DFT results

At the r2SCAN meta-GGA level, an In atom (bonded to 5 O; 2.66 Å from the defect) at interstitial H (charge -1; as a hydroxyl; nearest metals In at 2.3 Å, In at 2.6 Å, In at 2.7 Å, In at 2.9 Å and In at 3.0 Å) in amorphous In2O3 (remark: such values missed their lab check, which had only other elements; a learned potential made the glass; metals trap two of the electrons, and in HSE06 such forms are almost never as stable as charge +1; includes a lasting rearrangement of the glass) shows a C_Q(¹¹⁵In) of -263 MHz and a ηQ of 0.34.
At the HSE06 on r2SCAN geometries level, an In atom (bonded to 6 O; 3.46 Å from the defect) at interstitial H (charge +1; as a hydroxyl; nearest metals Ga at 2.4 Å, Ga at 2.5 Å, Zn at 2.6 Å, Zn at 2.7 Å and Ga at 2.9 Å) in amorphous In-Ga-Zn oxide (In:Ga:Zn = 1:3:6) (remark: such values missed their lab check, which had only other elements; a learned potential made the glass) shows a C_Q(¹¹⁵In) of 234 MHz.